DFT results

Q: What does r²SCAN-L give for neutral C at an interstitial site (C(i)) in Hf6Al2N [Fm-3m, cubic] (36-atom supercell)?
A: The density of states within about 0.4 eV of the Fermi level is 0.686 states/eV per atom.

Q: What does BEEF-vdW give for Fe substituting for Mn in La2MnPt4Si3 [P-4m2] (1 in 4) (remark: not the ground state)?
A: The density of states within about 0.4 eV of the Fermi level is 0.634 states/eV per atom, the spin polarisation near the Fermi level is -8.55 %, the net spin moment of the cell is 14.6 μB and the largest spin moment on one atom is 3.648 μB.

Task: estimate the SG4 result for Pd on the Y site (PdY) (8-fold site) in Y5Si3 [P63/mcm, hexagonal] (10% Pd doping).
Answer: density of states within about 0.4 eV of the Fermi level 0.680 states/eV per atom

Q: What does HSE06 give for Mg5Ni [P-62m]?
A: The density of states within about 0.4 eV of the Fermi level is 0.328 states/eV per atom.

Q: What does HSE06 give for Zn on the Al site (ZnAl) (next to 6 Al and 8 Ni) in PtNi2CuAl4 [P4mm, tetragonal] (sublattice concentration 1/16)?
A: The density of states within about 0.4 eV of the Fermi level is 0.272 states/eV per atom.

Task: estimate the PBEsol result for Se on the Ta site (SeTa) in 1T-TaS2 [P-3m1, trigonal] (sublattice concentration 1/9).
Answer: density of states within about 0.4 eV of the Fermi level 0.394 states/eV per atom

Q: What does HSE06 give for Ba2AuCu [Pmc21, orthorhombic]?
A: The density of states within about 0.4 eV of the Fermi level is 0.551 states/eV per atom.

Task: estimate the PBEsol result for Ba4Nb3O10 [I4/mmm, tetragonal].
Answer: density of states within about 0.4 eV of the Fermi level 0.262 states/eV per atom

Task: estimate the MS0 result for ZrCo3B2 [R-3m, rhombohedral].
Answer: density of states within about 0.4 eV of the Fermi level 0.477 states/eV per atom

Task: estimate the HSE06 result for a neutral vacancy on the Se sublattice (VSe) (site 2 of 7) in NbW3SSe7 [Pm, monoclinic] (24-atom supercell).
Answer: density of states within about 0.4 eV of the Fermi level 0.277 states/eV per atom

Q: What does WC give for O on the N site (ON) (next to 6 Ta) in Ta2Nb2CN3 [P-3m1, trigonal] (16.7% O doping)?
A: The density of states within about 0.4 eV of the Fermi level is 0.395 states/eV per atom.

Task: estimate the r2SCAN result for Mg2AuIn [P4/mmm].
Answer: density of states within about 0.4 eV of the Fermi level 0.323 states/eV per atom